r²SCAN+rVV10 predicts that the reaction AlCl3 → AlCl2* + Cl* (dissociative adsorption) on bare Ge(100) with asymmetric dimers in a p(2×2) arrangement (1.28 nm² cell) has a ZPE contribution to the adsorption energy of the precursor state before reaction of 0.03 eV and a ΔE_ZPE of the product state, referenced to the separated reactants of 0.02 eV.
r²SCAN+rVV10 gives the reaction O-AlMe(OiPr)* + NH3 → O-AlMe(NH2)* + iPrOH (co-reactant's ligand exchange; following O-H* + AlMe2(OiPr) → O-AlMe(OiPr)* + CH4; the grafted Al is bonded to one O and one OH of the surface) on α-cristobalite SiO2(101) with 4.9 single silanols per nm² (1.63 nm² cell) (remark: includes a rearrangement of the surface) a zero-point vibrational energy (ZPVE) correction to the adsorption energy prior to reaction of 0.10 eV.